With DD-r2SCAN, we obtain for substitutional boron complexed with substitutional gallium in Si (total magnetic moment 1 μB for q = -1 and 0 μB for q = -2) (remark: the pair isn't bound at some charges) a (−1/−2) CTL above the VBM of 0.44 eV and a (−1/−2) CTL below the CBM of 0.71 eV.
Calculations on the Al adatom at the Se surface of suspended single-layer Janus 2H-WSSe with rev-vdW-DF2 (remark: such values missed their lab check) yield a (+1/0) CTL above the VBM of 1.11 eV, a (+1/0) CTL below the CBM of 0.63 eV, a CTL (+1/0) w.r.t. vacuum of -4.53 eV, a (0/−1) CTL above the VBM of 1.93 eV, a (0/−1) CTL below the CBM of -0.19 eV and a CTL (0/-1) w.r.t. vacuum of -3.71 eV.
Calculations on substitutional vanadium on the tantalum site in anosovite-type Ta3N5 (occupying 8f with 6 N neighbours at an average 2.09 Å) with DD-RSH-CAM (remark: less sure for a partly filled d or f shell; this method missed its lab check) yield a (−1/−2) CTL above the VBM of 1.46 eV and a (−1/−2) CTL below the CBM of 0.85 eV.
Calculations on freestanding 1T-PtSe2 monolayer with one Si adatom with r2SCAN+rVV10 (remark: the same atoms are lower as another defect; such values missed their lab check) yield a (+2/+1) CTL above the VBM of -0.61 eV, a (+2/+1) CTL below the CBM of 2.18 eV, a CTL (+2/+1) w.r.t. vacuum of -6.56 eV, a (+1/0) CTL above the VBM of -0.12 eV, a (+1/0) CTL below the CBM of 1.69 eV and a CTL (+1/0) w.r.t. vacuum of -6.07 eV.